gaseous Bi(NH2)2⁺, singlet, cation of: diamidobismuth / ωB97X-D3(BJ) / ZPE correction: 1.387 eV / lowest harmonic frequency: 213 cm-1 / highest normal-mode frequency (harmonic): 3690 cm-1
monoclinic HfO₂(010) slab contacted on both sides by TiN(001), with a surplus of 3.7 O atoms nm⁻², O atom (bonded to 3 Hf at 2.00 to 2.08 Å; 3.1 Å from the defect's centre; 4.4 Å into the monoclinic HfO2(010) from the electrode's outer plane) at interstitial O (1.7 Å into the monoclinic HfO2(010) from the electrode's outer plane) in a stack / PBEsol ΔSCF on r2SCAN geometries (remark: atoms' shifts narrowly missed their lab check; one small model of the interface; includes a wider rearrangement of the stack) / O 1s chemical shift relative to the same atom in the absence of the defect: 0.28 eV / O 1s ΔBE, initial-state part (with defect minus without, same atom): 0.18 eV / final-state relaxation contribution to the O 1s BE shift vs. the same atom with no defect: 0.10 eV